* Ir(111), with a quarter layer of O in fcc hollows (2×2), Ti atom (in Br3Ti; bonded to 3 Br, and to 2 O of the surface) of reacted TiBr4 (split into Br3Ti (on Ir and O) and Br (on Ir)), coverage 0.98 per nm²: PBEsol ΔSCF on r2SCAN+rVV10 geometries (remark: its lab check passed, but had no case like this; its calibration, in a metal, may not carry over; other products may be lower; less sure for a transition metal in a compound) binding energy of the Ti 2p3/2 photoemission line (zero at the Fermi level, calibrated using one measured line) 455.17 eV
* clean C54-TiSi2(001), surface Ti atom (bonded to 8 Si, and to Br and Ti of the adsorbate; level with the adsorbate-free surface's top heavy atom; one of 2 alike) beside intact adsorbed TiBr4, θ = 0.64 nm⁻²: RPBE ΔSCF on r2SCAN+rVV10 geometries (remark: its lab check passed, but had no case like this; the thin slab distorts; the surface is metastable, as it has a lower form; partly dissociated, with a bond stretched by over 18%; its calibration, in a metal, may not carry over) binding energy of the Ti 2p3/2 photoemission line (zero at the Fermi level, calibrated using one measured line) 453.94 eV
* clean anatase TiO2(101), surface Ti atom (bonded to 4 O, and to 2 F of the adsorbate; 0.8 Å below the adsorbate-free surface's top heavy atom) beside reacted NF3 (split into NO (with O from the slab, with no bond to the surface) and 3 × F (on Ti)), θ = 0.86 nm⁻²: PBEsol ΔSCF on r2SCAN+rVV10 geometries (remark: its lab check passed, but had no case like this; its calibration, in a metal, may not carry over; other products may be lower; less sure for a transition metal in a compound) BE(Ti 2p3/2) relative to E_vac of the surface prior to adsorption (single-line experimental calibration) 463.41 eV
* adsorbate-free Ti (0001) facet, surface Ti atom (bonded to H and 9 Ti, and to 2 O of the adsorbate; 0.1 Å below the adsorbate-free surface's top heavy atom) beside reacted HCOOH (split into CHO2 (on Ti) and H (on Ti)), θ = 0.84 nm⁻²: PBEsol ΔSCF on r2SCAN+rVV10 geometries (remark: its lab check passed, but had no case like this; other products may be lower) binding energy of the Ti 2p3/2 photoemission line (zero at the Fermi level, calibrated using one measured line) 453.91 eV, ΔBE(Ti 2p3/2) vs. the substrate peak 0.18 eV
* (111) surface of TiN with a full NH overlayer where the next nitrogen layer would lie, surface Ti atom (bonded to 2 N, and to 3 O of the adsorbate; 1.4 Å above the adsorbate-free surface's top heavy atom) beside reacted O3 (split into HO2 (with H from the slab, on Ti) and O (on Ti)), θ = 1.08 nm⁻²: r2SCAN ΔSCF on r2SCAN+rVV10 geometries (remark: its lab check passed, but had no case like this; an idealized termination; its calibration, in a metal, may not carry over; other products may be lower) binding energy of the Ti 2p3/2 photoemission line (zero at the Fermi level, calibrated using one measured line) 455.34 eV